We ran HSE06 hybrid DFT on Cd₄SiS₆ (#9) and found that its calculated band gap is 2.56 eV. In experiments on it, the band gap is 2.75 eV (monoclinic). We ran the study of doping limits (r2SCAN+rVV10, against HSE06's band edges) on Bi₃InSe₆ (#160) and found that its n-type doping limit below the conduction-band bottom is -0.09 eV.